Computed values

## beta-PbO, lithium atom occupying a lead lattice site
DFT-HSE06 results
remark: further charges may be stable
transition level ε(+1/0) measured from the VBM: 0.19 eV
donor ionization energy (+1/0): 2.76 eV
acceptor ionization energy (0/-1): 0.36 eV
transition level ε(0/-1) measured down from the CBM: 2.60 eV

## Mg2ZnTe3 (Cc), tellurium vacancy, crystallographic site 4a located at 0.38, 0.08, 0.14
DFT-HSE06 results
transition level ε(+2/0) measured from the VBM: 1.49 eV
transition level ε(+2/0) measured down from the CBM: 1.44 eV
transition level ε(0/-2) measured from the VBM: 2.30 eV
transition level ε(0/-2) measured down from the CBM: 0.63 eV